First-principles data

SnBiSbS4 (#119) by GGA-PBE → volume per atom 25.8 Å³ per atom
TaRuS4 (P21/c), at 5 GPa by r²SCAN → volume per atom 16.3 Å³ per atom